First-principles data

CaSc2VO6 [P1], at 600 K
functional: r2SCAN+U
lattice thermal conductivity: 3.2 W/(m K)
isotopically pure lattice thermal conductivity: 3.2 W/(m K)
lattice thermal conductivity in 100 nm grains: 2.7 W/(m K)
lattice thermal diffusivity: 0.99 mm²/s
isochoric heat capacity: 3.28 MJ/(m³ K)
heat capacity weighted anharmonic linewidth percent of frequency: 6.6

SrAc<sub>2</sub>H<sub>4</sub>S<sub>2</sub> [I4/mmm, #139], calculated at 300 K
functional: r2SCAN
lattice thermal conductivity: 8.2 W/(m K)
isotopically pure lattice thermal conductivity: 8.2 W/(m K)
lattice thermal conductivity in 100 nm grains: 4.8 W/(m K)
lattice thermal diffusivity: 5.5 mm²/s
isochoric heat capacity: 1.47 MJ/(m³ K)
heat capacity weighted anharmonic linewidth percent of frequency: 2.2